According to PBEsol ΔSCF on r2SCAN+rVV10 geometries, a surface Zn atom (bonded to O and 2 F, and to N of the adsorbate; 0.2 Å below the adsorbate-free surface's top heavy atom) beside intact adsorbed SiMe2(NMe2)2 on wurtzite ZnO(10-10) face after fluorination to 11.9 F atoms per nm² (areal coverage of 0.75 per square nanometer) (remark: its lab check passed, but had no case like this; the surface is metastable, as it has a lower form; a bond of the surface opens) has a ΔEB(Zn 2p3/2) relative to the substrate line of -0.08 eV.